DFT results

- Ba2AuGa4Al3 (P-4m2, tetragonal): r²SCAN mean Bader basin volume (Ba) 26.0 Å³, mean Bader basin volume (Au) 27.1 Å³, mean Bader basin volume (Ga) 24.9 Å³, mean Bader basin volume (Al) 16.0 Å³
- BiFeIO6 (P-31c, trigonal): r²SCAN mean Bader basin volume (Bi) 18.1 Å³, mean Bader basin volume (Fe) 7.9 Å³, mean Bader basin volume (I) 10.4 Å³, mean Bader basin volume (O) 13.9 Å³
- Ni9Zn2Sb (P4/mmm, tetragonal): r²SCAN mean Bader basin volume (Ni) 11.3 Å³, mean Bader basin volume (Zn) 10.6 Å³, mean Bader basin volume (Sb) 15.7 Å³
- Cs2PuO2Cl4 (C2/m): r2SCAN+U mean Bader basin volume (Cs) 38.7 Å³, mean Bader basin volume (Pu) 15.8 Å³, mean Bader basin volume (O) 19.6 Å³, mean Bader basin volume (Cl) 34.2 Å³
- ordered Sr0.5Ca0.5Zn (Fm-3m, cubic): r²SCAN mean Bader basin volume (Sr) 20.9 Å³, mean Bader basin volume (Ca) 16.5 Å³, mean Bader basin volume (Zn) 35.1 Å³
- CaYPd5As2 (P4/mmm, tetragonal): r²SCAN mean Bader basin volume (Ca) 11.9 Å³, mean Bader basin volume (Y) 15.7 Å³, mean Bader basin volume (Pd) 19.4 Å³, mean Bader basin volume (As) 18.1 Å³
- HfZrNbAu (P4mm): r²SCAN mean Bader basin volume (Hf) 16.3 Å³, mean Bader basin volume (Zr) 16.0 Å³, mean Bader basin volume (Nb) 21.3 Å³, mean Bader basin volume (Au) 25.3 Å³
- SrYRh2 (P4/mmm, tetragonal): r²SCAN mean Bader basin volume (Sr) 18.0 Å³, mean Bader basin volume (Y) 14.4 Å³, mean Bader basin volume (Rh) 26.9 Å³
- Hf4Nb2Al3C3 (C2/c): r²SCAN mean Bader basin volume (Hf) 14.0 Å³, mean Bader basin volume (Nb) 14.9 Å³, mean Bader basin volume (Al) 21.8 Å³, mean Bader basin volume (C) 12.7 Å³
- BiAlO3 (Pcca, orthorhombic): r²SCAN mean Bader basin volume (Bi) 18.5 Å³, mean Bader basin volume (Al) 3.6 Å³, mean Bader basin volume (O) 14.9 Å³
- YScMgZn (P4mm): r²SCAN mean Bader basin volume (Y) 20.4 Å³, mean Bader basin volume (Sc) 15.2 Å³, mean Bader basin volume (Mg) 25.5 Å³, mean Bader basin volume (Zn) 30.8 Å³
- Zr2CSe (R3m): r²SCAN mean Bader basin volume (Zr) 13.4 Å³, mean Bader basin volume (C) 15.2 Å³, mean Bader basin volume (Se) 23.8 Å³
- SiO2 (Ibam, orthorhombic): r²SCAN mean Bader basin volume (Si) 2.7 Å³, mean Bader basin volume (O) 18.0 Å³
- Hf10VSnSb4 (I422, tetragonal): r²SCAN mean Bader basin volume (Hf) 17.8 Å³, mean Bader basin volume (V) 17.7 Å³, mean Bader basin volume (Sn) 27.3 Å³, mean Bader basin volume (Sb) 29.2 Å³
- Rb2NaTlBr6 (P21/c, monoclinic): r2SCAN+rVV10 mean Bader basin volume (Rb) 28.8 Å³, mean Bader basin volume (Na) 9.3 Å³, mean Bader basin volume (Tl) 19.3 Å³, mean Bader basin volume (Br) 40.6 Å³
- Nb4Pd (C2/m, monoclinic): r²SCAN mean Bader basin volume (Nb) 16.7 Å³, mean Bader basin volume (Pd) 19.4 Å³